Simulation summary

Formula, Symmetry, Method, Result
KZnBr3·2H2O, No. 14, r2SCAN, C44 6.0 GPa; C55 4.7 GPa; C66 7.6 GPa; C15 0.9 GPa; C25 0.5 GPa; C35 -2.0 GPa
Ag4Cu2F9, No. 15, r2SCAN+U, net magnetization 0.20 Bohr magnetons per atom